Compound, Symmetry, System, Functional, Average DOS within approximately ±0.4 eV of the Fermi level [states/eV per atom]
TaWGe2Si2, "P4/mmm, #123", "Si_Ge×, 24-atom simulation cell", PBEsol, 0.247
BaScAu, P4/nmm, "Zr substituting for Sc, 1 in 8", r2SCAN+SOC, 1.149